DFT results

formula  symmetry  system  experimental value  theory  remark  result
Sc3N2S  Immm  -  -  DFT (r2SCAN)  -  density of states within about 0.2 eV of the Fermi level 0.228 states/eV per atom
TiNb2CN2  I4mm  -  -  HSE03  -  density of states within about 0.2 eV of the Fermi level 0.334 states/eV per atom
RuGaGe  F-43m  -  -  DFT (LDA)  -  density of states within about 0.2 eV of the Fermi level 0.545 states/eV per atom; mean Fermi velocity 7.153 10⁵ m/s
CdAg2GeS2Te2  Fmm2  -  -  DFT (LDA)  -  density of states within about 0.2 eV of the Fermi level 0.072 states/eV per atom; shear modulus (Hill average) 15.00 GPa; Young's modulus (Hill average) 41.44 GPa; Poisson's ratio (Hill average) 0.382; longitudinal speed of sound in a polycrystal 3.685 km/s; transverse speed of sound in a polycrystal 1.612 km/s
MoW2N3  Cm  -  -  hybrid DFT (HSE06)  -  density of states within about 0.2 eV of the Fermi level 0.423 states/eV per atom
Ag3Pd5  Cmmm  -  -  SCAN  -  density of states within about 0.2 eV of the Fermi level 0.769 states/eV per atom
cubic perovskite FeSrO3  -  -  ordered moment = 2.7 μB (cubic perovskite, for Fe, 77 K, stoichiometric, helical order)  HSE12  -  density of states within about 0.2 eV of the Fermi level 0.072 states/eV per atom; spin polarisation near the Fermi level 100 %; largest spin moment on one atom 3.740 μB
SrLiO2  P4/mmm  -  -  hybrid DFT (HSE06)  -  density of states within about 0.2 eV of the Fermi level 0.598 states/eV per atom; mean Fermi velocity 3.295 10⁵ m/s
MoTi3C2As2  P3m1  -  -  DFT (PBEsol)  doubtful: the average over energy may be far from the value at the Fermi level itself, and can even change the other way  density of states within about 0.2 eV of the Fermi level 0.235 states/eV per atom
Cu3Sr  R-3m  -  -  DFT (LDA)  -  density of states within about 0.2 eV of the Fermi level 0.401 states/eV per atom; mean Fermi velocity 6.408 10⁵ m/s
Ag3PtTa2  R-3m  -  -  r2SCAN+SOC  -  density of states within about 0.2 eV of the Fermi level 1.135 states/eV per atom
Au3In  Pmm2  on the lattice of Au3Ag  -  r2SCAN+rVV10+SOC  -  density of states within about 0.2 eV of the Fermi level 0.304 states/eV per atom; mean Fermi velocity 9.878 10⁵ m/s
LaRuGe2  R-3m  -  -  DFT (LDA)  -  density of states within about 0.2 eV of the Fermi level 0.653 states/eV per atom; mean Fermi velocity 4.118 10⁵ m/s
Nb3Sc  P6_3/mmc  -  -  r2SCAN+SOC  -  density of states within about 0.2 eV of the Fermi level 1.111 states/eV per atom
Pb5Si3  Cm  in the Sn5Si3 lattice  -  WC  -  density of states within about 0.2 eV of the Fermi level 0.128 states/eV per atom
antiperovskite InLa3O  Pm-3m  uniaxially strained by +2.25% along [110], zero transverse strain  -  r2SCAN+D4  -  density of states within about 0.2 eV of the Fermi level 0.600 states/eV per atom; energy relative to the unstrained cell 4.941 meV/atom; uniaxial stress, positive in tension 2.593 GPa
CuRu2  R32  -  -  DFT (r2SCAN)  -  density of states within about 0.2 eV of the Fermi level 1.248 states/eV per atom; Drude plasma energy (mean over directions) 3.080 eV; Drude plasma energy (in the basal plane) 3.159 eV; Drude plasma energy (along c) 2.914 eV; resistivity times mean free path, ρλ (mean over directions) 10.33 10⁻¹⁶ Ω m²; resistivity times mean free path, ρλ (in the basal plane) 10.81 10⁻¹⁶ Ω m²
EuGe2-type BaSi2  -  -  -  r2SCAN+SOC  -  density of states within about 0.2 eV of the Fermi level 0.284 states/eV per atom; mean Fermi velocity 5.704 10⁵ m/s
RuCo2Si3  P4/mmm  -  -  DFT (LDA)  -  density of states within about 0.2 eV of the Fermi level 0.488 states/eV per atom
AlCuGe  F-43m  -  -  DFT (PBEsol)  -  density of states within about 0.2 eV of the Fermi level 0.210 states/eV per atom; mean Fermi velocity 7.543 10⁵ m/s; shear modulus (Hill average) 11.40 GPa; Young's modulus (Hill average) 32.83 GPa; elastic constant C11 100.5 GPa; elastic constant C12 87.78 GPa
Rh2ZrSc  Fm-3m  -  -  mBEEF  -  density of states within about 0.2 eV of the Fermi level 0.774 states/eV per atom; mean Fermi velocity 4.595 10⁵ m/s
Cd2Zr  Fddd  in the ZrSn2 lattice  -  DFT (LDA)  -  density of states within about 0.2 eV of the Fermi level 1.134 states/eV per atom
NbTiCN  I-4m2  -  -  SCAN  -  density of states within about 0.2 eV of the Fermi level 0.361 states/eV per atom
MoTiSi4  F222  -  -  DFT (r2SCAN)  -  density of states within about 0.2 eV of the Fermi level 0.302 states/eV per atom; Drude plasma energy (mean over directions) 3.216 eV; resistivity times mean free path, ρλ (mean over directions) 22.22 10⁻¹⁶ Ω m²